DFT results

According to r2SCAN meta-GGA, CeMnGe (P4/nmm) has a log moment slope with log volume of 0.51 and a hydrostatic bulk modulus of 62.9 GPa.
According to r²SCAN+rVV10, MnCr3Se8 (R-3m) has a log moment slope with log volume of 0.39 and a hydrostatic bulk modulus of 40.1 GPa.
At the r²SCAN+rVV10 level, La5Al2Te2 (Cmce) shows a log moment slope with log volume of 2.03 and a hydrostatic bulk modulus of 50.2 GPa.
According to r2SCAN meta-GGA, Ca3GaO (Pm-3m) has a log moment slope with log volume of 0.47 and a hydrostatic bulk modulus of 55.9 GPa.
At the r2SCAN meta-GGA level, FeNi2Zn (P4/mmm) shows a log moment slope with log volume of 0.61 and a hydrostatic bulk modulus of 176 GPa.
At the r2SCAN meta-GGA level, Co3Ni2Pt2 (C2/m) shows a log moment slope with log volume of 0.52 and a hydrostatic bulk modulus of 219 GPa.
According to r2SCAN meta-GGA, V12MnGe3 (Pmmm) has a log moment slope with log volume of 5.80 and a hydrostatic bulk modulus of 180 GPa.
According to r2SCAN meta-GGA, ScHfTi2As2 (I4mm) has a log moment slope with log volume of 1.72 and a hydrostatic bulk modulus of 130 GPa.
At the r2SCAN meta-GGA level, Y2MnRu3 (R-3m) shows a log moment slope with log volume of 2.55 and a hydrostatic bulk modulus of 133 GPa.
According to r2SCAN meta-GGA, Y6C3S2 (C2/m) has a log moment slope with log volume of 0.08 and a hydrostatic bulk modulus of 91.5 GPa.
At the r2SCAN meta-GGA level, Nb3VMn8 (P1) shows a log moment slope with log volume of 1.66 and a hydrostatic bulk modulus of 102 GPa.
At the r2SCAN meta-GGA level, HfTiCu3 (P4/nmm) shows a log moment slope with log volume of 0.39 and a hydrostatic bulk modulus of 146 GPa.
At the r2SCAN meta-GGA level, Ti4V3Mn5 (Amm2) shows a log moment slope with log volume of 2.57 and a hydrostatic bulk modulus of 109 GPa.
According to r2SCAN meta-GGA, Mn2Al13 (P-1) has a log moment slope with log volume of 3.12 and a hydrostatic bulk modulus of 85.0 GPa.
According to r2SCAN meta-GGA, Sc2Mn2Ge2C (I4/mmm) has a log moment slope with log volume of 0.91 and a hydrostatic bulk modulus of 96.6 GPa.
At the r2SCAN meta-GGA level, RhPdPt6 (P4/mmm) shows a log moment slope with log volume of 3.17 and a hydrostatic bulk modulus of 250 GPa.